amorphous SiO2 with surface densities of 2.1 OSi(CH3)3 and 2.1 OH per nm², C atom (in C5H10O2; bonded to 4 C) of reacted tBuCOOH (turned into C6H13O2 (with CH3 from the slab, on Si)), areal coverage of 0.69 per square nanometer by r2SCAN ΔSCF on r2SCAN+rVV10 geometries (remark: not checked against measurements; one small patch, and a learned potential made the glass; the surface is metastable, as it has a lower form; other products may be lower) -> core-level C 1s binding-energy shift (relative to C bonded to 4 C in gaseous tBuCOOH) -1.64 eV, initial-state part of the C 1s shift (relative to C bonded to 4 C in gaseous tBuCOOH) -0.86 eV, final-state (screening) part of the C 1s shift (relative to C bonded to 4 C in gaseous tBuCOOH) -0.78 eV